Compound  Symmetry  System  Method  Computed minimum direct band gap [eV]
Ga₂GeSe(110) surface  I4̄2d  thickness t = 10.1 Å  GLLB-SC  1.547
TlI₃(001) surface  Pnma  thickness t = 9.6 Å  HSE06 hybrid DFT  2.760
TiSiC₂  P3m1  -  HSE06 hybrid DFT  1.728
Sc2GeTe  P63/mmc  (11-20) surface, 4.0 Å film  HSE06 hybrid DFT  1.091
SnCdGe₂O₆(001) surface  C2/c  thickness t = 10.5 Å  HSE06 hybrid DFT  2.697
MgCdZn4O6  C2/m  (100) surface, 6.5 Å film  WC  0.876
ZnInPS  R3m  (11-20) surface, 4.0 Å film  DFT (PBEsol)  2.179
HfSTe  P3m1  2D sheet, 3 monolayers  HSE06+D3(BJ)  1.157